1. TiPtSeS2Te, 2D sheet: DFT (r2SCAN) (remark: doubtful: it includes the strain energy of another functional's geometry) energy of mixing from TiPtSe3Te and TiPtS3Te as such sheets -20.90 meV/atom